Simulation summary

Formula; Space group; Theory; Remark; Formation energy [eV/atom]
Hg3SSe2; P31m; GGA-PBEsol; -; -0.2
Ca2LaNi; P4mm; HSE; doubtful: it includes the strain energy of another functional's geometry; 0.0
Sc2AgAl; P4/mmm; vdW-DF2; -; -0.4
Cs2ScO6Cl; Fm-3m; optB88-vdW; -; -1.0